Computed values

ordered Ge0.1Sn0.9 in R3m; HSE; volume per atom: 33.9 A^3/atom